When the EI fragmentation W(C2H4)(CO)5 + e⁻ → [CO]⁺ + W(C2H4)(CO)4 + 2e⁻ (gas phase) is calculated with B2GP-PLYP-D3(BJ)//ωB97X-D3(BJ) (remark: not checked against measurements), the thermodynamic energy threshold E_thr at 0 K is 15.72 eV.
We ran LAK with a full core hole on r2SCAN geometries on an O atom (neighbours Ga at 1.79 Å (which has 4 O), Ga at 1.88 Å (3 O), Zn at 2.03 Å (6 O); 2.68 Å from the defect) at an O vacancy (charge 0; the missing O was bonded to 1 In and 2 Ga; nearest metals Ga at 1.2 Å, In at 1.9 Å, Ga at 2.1 Å, Ga at 3.3 Å and Zn at 3.4 Å) in a-In–Ga–Zn–O with cation ratio In:Ga:Zn = 2:1:2 (remark: such values missed their lab check; a learned potential made the glass; it may ionize in a larger cell) and found that its O K-edge absorption onset shift relative to the same atom without the defect is -0.55 eV and its change in oxygen K-edge X-ray absorption centroid energy from that of the same atom without the defect is 0.08 eV.
We ran HSE06 (relaxed in HSE06) on F on O's site in amorphous In-Ga-Zn oxide (In:Ga:Zn = 1:2:1) (at an O site originally bonded to Ga at 1.82 Å, Ga at 1.90 Å, In at 2.20 Å) (remark: a learned potential made the glass; not checked against measurements; one site in one model; the ion has left its site, so it's more like an interstitial near a neutral vacancy) and found that its (+/-) level's depth below the conduction band minimum is -0.63 eV.
We ran r2SCAN on an O atom (bonded to 2 In and 1 Zn; 3.56 Å from the defect) at interstitial H (charge -1; as H on metal; nearest metals In at 1.8 Å, Ga at 1.8 Å, Zn at 2.8 Å, Ga at 3.0 Å and In at 3.1 Å) in amorphous In-Ga-Zn oxide (In:Ga:Zn = 2:3:1) (remark: not checked against measurements; a learned potential made the glass; usually not the lowest form at this charge; without the cell's charged background, about 0.2 eV higher per unit of positive charge; with the core hole its sign may differ) and found that its initial-state ΔBE(O 1s) vs. the O mean in the defect-free film is -0.75 eV and its O 1s binding energy shift in the initial-state approximation, relative to the same atom without the defect is -0.08 eV.
We ran rev-vdW-DF2 on the reaction Co(acac)3(g) + Si2Cl6(g) + 15/2 H2(g) → CoSi2(s) + 2 CH2CO(g) + 5 C2H4(g) + CO(g) + 6 HCl(g) + 3 H2O(g) (acac: acetylacetonate) (remark: this method missed its lab check, putting depositions too far uphill) and found that its electronic energy change of the reaction, ΔE is 9.23 eV, its Gibbs free energy of reaction at 200 °C and 1 bar partial pressure of each gas is 2.80 eV, its Gibbs free energy of reaction at 300 °C and 1 bar partial pressure of each gas is 1.45 eV and its Gibbs free energy of reaction at 400 °C and 1 bar partial pressure of each gas is 0.14 eV.
When the gas-phase reaction RuCpEt(CO)2 + NH3 → RuEt(NH2)(CO)2 + CpH is calculated with transition-state theory on r2SCAN-D4//ωB97M-V (remark: not checked against measurements; the saddle lies below the separated products; the barrier from the reactants' complex may be much higher), the log10(k′/s⁻¹), with k′ the pseudo-first-order rate constant at 100 Pa co-reactant and 200 °C is -12.8, the log10(k′/s⁻¹), with k′ the pseudo-first-order rate constant at 100 Pa co-reactant and 300 °C is -10.2 and the log10(k′/s⁻¹), with k′ the pseudo-first-order rate constant at 100 Pa co-reactant and 400 °C is -8.3.
We ran r2SCAN+rVV10//rev-vdW-DF2 on CH3C(O)O* + O* → CH2C(O)O* + OH* on Rh(211) (remark: not checked against measurements; the slab's lower magnetic state isn't used) and found that its ΔEr (each adsorbed species calculated separately) is 0.03 eV.
When an ordered monolayer of the phosphonic acid C12H24F3O3P (R-PO(OH)2 → RPO3H* + ½ H2, R = 12,12,12-trifluorododecyl) on clean Cu(111) (3.04 molecules/nm², 1 per cell) is calculated with optB88-vdW on rev-vdW-DF2 geometries (remark: this kind of calculation missed its lab check; such changes were mostly too negative; noisy by about 0.05 eV), the work function difference (coated minus uncoated) is -0.30 eV.
We ran r2SCAN on r2SCAN+rVV10 geometries on 2H-WSe2 (P63/mmc) with a substitutional Ta_W density of 3.2×10²⁰ cm⁻³ (2% of the W sublattice) (layered bulk, periodic dopants (q = 0), undoped r2SCAN+rVV10 cell, w/o SOC) (remark: not checked against measurements) and found that its p/NA is 1.
When the H(i)-C(Si) complex in α-quartz silica (charge +1, C1 symmetry, local vibrational mode: the highest of 6, mainly a stretch of O-H) is calculated with HSE06 at r2SCAN's lattice, the vibrational frequency in the harmonic approximation is 3754 cm⁻¹.
When polar orthorhombic (space group No. 29) HfO2 co-substituted with La (3.12% of cation sites) and Al (3.12% of cation sites) plus compensating O-site vacancies (1.56% of O sites) (zero pressure, one Hf30LaAlO63 SQS) is calculated with r2SCAN+rVV10, the density (ρ) is 10.223 g/cm^3 and the effective polar vibrational mode frequency is 305 cm⁻¹.
When an O atom (bonded to 3 In and 1 Zn; 3.76 Å from the defect) at interstitial H (charge -1; as H on metal; nearest metals Zn at 1.6 Å, Zn at 1.7 Å, Ga at 3.1 Å, In at 3.3 Å and In at 3.3 Å) in a-In–Ga–Zn–O with cation ratio In:Ga:Zn = 3:1:2 is calculated with HSE06 on r2SCAN geometries (remark: such values missed their lab check; a learned potential made the glass; usually not the lowest form at this charge), the C_Q (e²qQ/h) of ¹⁷O is 1.45 MHz.